First-principles data

ErCuSn in P6₃/mmc by r²SCAN -> total DOS at the Fermi energy calculated with SOC 0.29 per eV per atom
La₆Bi₃TeSe₂ in C2/m by r2SCAN+rVV10 -> total DOS at the Fermi energy calculated with SOC 0.45 per eV per atom
Ge₁₃Sb₁₃Te₃₂ in P1 by r2SCAN+rVV10 -> total DOS at the Fermi energy calculated with SOC 0.16 per eV per atom
HfAgGe in I4/mmm by r²SCAN -> total DOS at the Fermi energy calculated with SOC 0.24 per eV per atom
MgPa₄O₁₀ in I4/m by r²SCAN -> total DOS at the Fermi energy calculated with SOC 0.61 per eV per atom
Mg5Pt6Sn in Cmmm by r²SCAN -> total DOS at the Fermi energy calculated with SOC 0.21 per eV per atom
Sr₂CoCuSn₄ in Amm2 by r²SCAN -> total DOS at the Fermi energy calculated with SOC 0.40 per eV per atom
YAu₆Si₂ in P4/mmm by r²SCAN -> total DOS at the Fermi energy calculated with SOC 0.31 per eV per atom
PdUSe₃ in Pnma by r²SCAN -> total DOS at the Fermi energy calculated with SOC 0.09 per eV per atom
Ba₂AuZn₂ in C2/m by r²SCAN -> total DOS at the Fermi energy calculated with SOC 0.69 per eV per atom
Ca₃Au₈Si₃ in C2/m by r²SCAN -> total DOS at the Fermi energy calculated with SOC 0.36 per eV per atom
Ta₂Nb₁₀InSn₃ in Pmmm by r²SCAN -> total DOS at the Fermi energy calculated with SOC 1.30 per eV per atom